A Ga atom (bonded to 5 O at 1.88 to 2.08 Å) in amorphous 1:4:1 indium-gallium-zinc oxide (defect-free, quenched sample 3) was studied in r2SCAN with semicore states (remark: such values missed their lab check; a learned potential made the glass), where its ⁷¹Ga NMR quadrupolar coupling parameter C_Q equals 13.7 MHz.
A Ga atom (neighbours O at 1.88, 1.89, 1.99 and 2.23 Å; H at 1.64 Å; nearest metal Zn at 2.93 Å; 1.64 Å from the defect) at an O vacancy with one H 3.7 Å away (charge -1; as H on metal; the missing O was bonded to 1 In, 1 Ga and 1 Zn; the metals nearest to the vacant site are In at 2.2 Å, In at 2.6 Å, Ga at 3.3 Å, Zn at 3.6 Å and Ga at 3.8 Å) in amorphous In-Ga-Zn oxide (In:Ga:Zn = 2:1:1) was studied in DFT-r2SCAN (remark: such values missed their lab check; a learned potential made the glass; it may ionize in a larger cell; metals trap two of the electrons, and in HSE06 such forms are almost never as stable as charge +1; includes a lasting rearrangement of the glass), where its ⁷¹Ga NMR quadrupolar coupling parameter C_Q equals -25.4 MHz and its electric-field-gradient (EFG) asymmetry η equals 0.66.
Within r2SCAN with semicore states, a Ga atom (bonded to 4 O at 1.84 to 1.90 Å) in In-Ga-O in the amorphous phase (In:Ga at. ratio 1:2) (defect-free, quenched sample 6) (remark: such values missed their lab check; a learned potential made the glass) is found to have a ⁷¹Ga NMR quadrupolar coupling parameter C_Q of 14.0 MHz.
A Ga atom (bonded to 4 O; 3.41 Å from the defect) at an O vacancy holding two H (charge 0; as two H on metals; the missing O was bonded to 1 In, 1 Ga and 1 Zn; nearest metals Ga at 1.7 Å, Zn at 2.0 Å, In at 2.6 Å, Zn at 3.0 Å and In at 3.6 Å) in InGaZnO4 in a low-density amorphous state at 5.24 g/cm³ was studied in LAK on r2SCAN geometries (remark: such values missed their lab check; a learned potential made the glass; includes a lasting rearrangement of the glass), where its ⁷¹Ga NMR quadrupolar coupling parameter C_Q equals 21.4 MHz.
A Ga atom (bonded to 5 O; to 4 O without the defect; 2.54 Å from the defect) at interstitial H (charge -1; as a hydroxyl; nearest metals Ga at 2.3 Å, Ga at 2.5 Å, Ga at 2.6 Å, Ga at 2.7 Å and Ga at 2.9 Å) in In-Ga-O in the amorphous phase (In:Ga at. ratio 1:5) was studied in HSE06 on r2SCAN geometries (remark: such values missed their lab check; a learned potential made the glass; metals trap two of the electrons, and in HSE06 such forms are almost never as stable as charge +1; includes a lasting rearrangement of the glass), where its ⁷¹Ga NMR quadrupolar coupling parameter C_Q equals 16.3 MHz.
Within HSE06 on r2SCAN geometries, a Ga atom (neighbours O at 1.87, 1.87 and 1.87 Å; H at 1.52 Å; nearest metal Ga at 2.94 Å; 1.52 Å from the defect) at an O vacancy holding one H (charge -1; as H on metal; the missing O was bonded to 3 Ga; nearest metals Ga at 1.6 Å, Ga at 1.9 Å, Ga at 2.1 Å, Ga at 3.2 Å and Ga at 3.4 Å) in amorphous Ga2O3 (a-Ga2O3) (remark: such values missed their lab check; a learned potential made the glass; metals trap two of the electrons) is found to have a ⁷¹Ga NMR quadrupolar coupling parameter C_Q of -32.5 MHz and an electric-field-gradient (EFG) asymmetry η of 0.79.
Within DFT-r2SCAN, a Ga atom (neighbours O at 1.86, 1.87 and 1.98 Å; H at 1.54 Å; nearest metal Ga at 2.83 Å; 1.54 Å from the defect) at interstitial H (charge -1; as H on metal; nearest metals Ga at 1.5 Å, Ga at 3.3 Å, Zn at 3.3 Å, Ga at 3.3 Å and Ga at 3.4 Å) in Ga-Zn-O in the amorphous phase (Ga:Zn at. ratio 2:1) (remark: such values missed their lab check; a learned potential made the glass; usually not the lowest form at this charge; includes a lasting rearrangement of the glass) is found to have a ⁷¹Ga NMR quadrupolar coupling parameter C_Q of -33.2 MHz and an electric-field-gradient (EFG) asymmetry η of 0.80.
A Ga atom (bonded to 4 O; 3.15 Å from the defect) at interstitial H (charge -1; as H on metal; nearest metals Zn at 1.8 Å, In at 1.9 Å, Ga at 2.6 Å, Ga at 3.0 Å and In at 3.0 Å) in amorphous In-Ga-Zn oxide (In:Ga:Zn = 3:2:1) was studied in DFT-r2SCAN (remark: such values missed their lab check; a learned potential made the glass; usually not the lowest form at this charge), where its ⁷¹Ga NMR quadrupolar coupling parameter C_Q equals -11.6 MHz and its electric-field-gradient (EFG) asymmetry η equals 0.79.
A Ga atom (bonded to 4 O; 3.43 Å from the defect) at interstitial H (charge -1; as H on metal; nearest metals Ga at 1.5 Å, Zn at 2.3 Å, Ga at 3.1 Å, Ga at 3.2 Å and Ga at 3.2 Å) in amorphous In-Ga-Zn oxide (In:Ga:Zn = 1:2:1) was studied in HSE06 on r2SCAN geometries (remark: such values missed their lab check; a learned potential made the glass; usually not the lowest form at this charge), where its ⁷¹Ga NMR quadrupolar coupling parameter C_Q equals 14.6 MHz.
A Ga atom (bonded to 5 O at 1.85 to 2.29 Å) in amorphous 2:3:1 indium-gallium-zinc oxide (defect-free, quenched sample 8) was studied in r2SCAN with semicore states (remark: such values missed their lab check; a learned potential made the glass), where its ⁷¹Ga NMR quadrupolar coupling parameter C_Q equals 28.3 MHz.
Within DFT-r2SCAN, a Ga atom (bonded to 6 O; 3.73 Å from the defect) at an O vacancy (charge +2; the missing O was bonded to 4 In; nearest metals In at 2.2 Å, In at 2.4 Å, In at 2.6 Å, In at 2.7 Å and In at 3.5 Å) in In-Ga-O in the amorphous phase (In:Ga at. ratio 2:1) (remark: such values missed their lab check; a learned potential made the glass) is found to have a ⁷¹Ga NMR quadrupolar coupling parameter C_Q of 11.7 MHz and an electric-field-gradient (EFG) asymmetry η of 0.67.
Within LAK on r2SCAN geometries, a Ga atom (bonded to 4 O; 3.67 Å from the defect) at an O vacancy (charge +2; the missing O was bonded to 3 In and 1 Ga; nearest metals In at 2.1 Å, Ga at 2.4 Å, In at 2.5 Å, In at 2.7 Å and Ga at 3.3 Å) in In-Ga-O in the amorphous phase (In:Ga at. ratio 3:1) (remark: such values missed their lab check; a learned potential made the glass) is found to have a ⁷¹Ga NMR quadrupolar coupling parameter C_Q of -23.8 MHz.
Within DFT-r2SCAN, a Ga atom (with a share of the trapped electrons; neighbours O at 1.89, 1.89 and 1.94 Å; nearest metal In at 2.81 Å; 1.58 Å from the defect) at an O vacancy with one H 2.5 Å away (charge -1; as H on metal; the missing O was bonded to 3 In and 1 Ga; the metals nearest to the vacant site are Ga at 1.6 Å, In at 2.1 Å, In at 2.2 Å, In at 2.4 Å and In at 3.6 Å) in amorphous In-Ga-Zn oxide (In:Ga:Zn = 10:1:1) (remark: such values missed their lab check; a learned potential made the glass; the structure isn't a minimum in HSE06; metals trap two of the electrons, and in HSE06 such forms are almost never as stable as charge +1; the sign means little, as η is near 1) is found to have a ⁷¹Ga NMR quadrupolar coupling parameter C_Q of -16.4 MHz and an electric-field-gradient (EFG) asymmetry η of 0.93.
A Ga atom (bonded to 5 O at 1.84 to 2.12 Å) in Ga-Zn-O in the amorphous phase (Ga:Zn at. ratio 1:2) (defect-free, quenched sample 4) was studied in LAK on r2SCAN geometries (remark: such values missed their lab check; a learned potential made the glass), where its ⁷¹Ga NMR quadrupolar coupling parameter C_Q equals -11.3 MHz.
A Ga atom (bonded to 5 O; 3.96 Å from the defect) at interstitial H (charge -1; as a hydroxyl; nearest metals Ga at 2.4 Å, Ga at 2.6 Å, Ga at 2.6 Å, In at 2.7 Å and In at 3.4 Å) in In-Ga-O in the amorphous phase (In:Ga at. ratio 1:1) was studied in DFT-r2SCAN (remark: such values missed their lab check; a learned potential made the glass; metals trap two of the electrons, and in HSE06 such forms are almost never as stable as charge +1), where its ⁷¹Ga NMR quadrupolar coupling parameter C_Q equals 15.7 MHz and its electric-field-gradient (EFG) asymmetry η equals 0.44.
A Ga atom (bonded to 5 O; 3.27 Å from the defect) (the lower in coupling of 2 such) at an O vacancy (charge 0; the missing O was bonded to 3 Ga; nearest metals Ga at 1.5 Å, Ga at 1.5 Å, Ga at 2.4 Å, Ga at 2.9 Å and Ga at 3.3 Å) in Ga-Zn-O in the amorphous phase (Ga:Zn at. ratio 5:1) was studied in DFT-r2SCAN (remark: such values missed their lab check; a learned potential made the glass), where its ⁷¹Ga NMR quadrupolar coupling parameter C_Q equals 13.6 MHz and its electric-field-gradient (EFG) asymmetry η equals 0.20.
A Ga atom (bonded to 4 O; 3.77 Å from the defect) at interstitial H (charge -1; as H on metal; nearest metals Zn at 1.5 Å, Zn at 2.0 Å, Zn at 2.7 Å, Zn at 2.8 Å and Zn at 3.0 Å) in amorphous Ga-Zn oxide (Ga:Zn = 1:5) was studied in HSE06 on r2SCAN geometries (remark: such values missed their lab check; a learned potential made the glass; usually not the lowest form at this charge), where its ⁷¹Ga NMR quadrupolar coupling parameter C_Q equals 12.0 MHz.
A Ga atom (bonded to 4 O; 3.45 Å from the defect) at an O vacancy (charge +2; the missing O was bonded to 1 Ga and 2 Zn; nearest metals Zn at 2.5 Å, Zn at 2.5 Å, Ga at 2.8 Å, Ga at 3.1 Å and Ga at 3.4 Å) in Ga-Zn-O in the amorphous phase (Ga:Zn at. ratio 1:1) was studied in LAK on r2SCAN geometries (remark: such values missed their lab check; a learned potential made the glass; includes a lasting rearrangement of the glass), where its ⁷¹Ga NMR quadrupolar coupling parameter C_Q equals 17.1 MHz.
A Ga atom (bonded to 5 O and 1 H; to 5 O without the defect; 1.89 Å from the defect) at interstitial H (charge -1; as H on metal; nearest metals In at 1.8 Å, Ga at 1.9 Å, Zn at 2.5 Å, Zn at 3.2 Å and In at 3.3 Å) in amorphous In-Ga-Zn oxide (In:Ga:Zn = 2:1:3) was studied in DFT-r2SCAN (remark: such values missed their lab check; a learned potential made the glass; usually not the lowest form at this charge; includes a lasting rearrangement of the glass), where its ⁷¹Ga NMR quadrupolar coupling parameter C_Q equals -19.9 MHz and its electric-field-gradient (EFG) asymmetry η equals 0.72.